BEEF-vdW predicts that the (100) surface of Sc2Pd2Ga in Immm (8.5 Å film) has a work function Φ of 4.24 eV.
HSEsol gives a (0001)-oriented slab of AuCu₂Sn₄ (about 9 Å thick (on the ordered crystal's own axes), with In for the outermost Sn) (remark: doubtful) a work function Φ of 3.85 eV.
HSE06 hybrid DFT gives the PdNi₅(10-10) surface in P-62m (15.1 Å film) (remark: doubtful) a work function Φ of 4.16 eV.
r2SCAN meta-GGA predicts that an isolated sheet of Hf₃VSe₆Te₂ in Pm (2 layers) has a work function Φ of 5.61 eV.